Ir deposited on GaP (110); r2SCAN with HSE06 band edges (remark: this method failed a lab check: a barrier's change between two contacts on one III–V crystal; this method failed a lab check: a barrier's change between two nitrides or other such compounds on Si or Ge); electron barrier 1.24 eV; hole barrier 0.997 eV